Simulation summary

r2SCAN+rVV10 run on amorphous SiO2 surface with an OH density of 4.1 nm⁻², reaction toluidine → C7H8N* + H* (by N-H scission, opening one of the surface's Si-O bonds; toluidine = p-toluidine), supercell area of 1.45 nm² (remark: one patch of a glass that a learned potential made; the slab has a lower form) finished: newly formed H-O bond length in the product = 0.99 Å, newly formed N-Si bond length in the product = 1.73 Å